Computed values

We ran evGW0@r²SCAN on hexagonal In$_2$AlAs$_3$ in P6$_3$mc and found that its calculated band gap is 1.11 eV.
We ran HISS+SOC on PbGe3Si8 in P3m1 and found that its calculated band gap is 0.00 eV.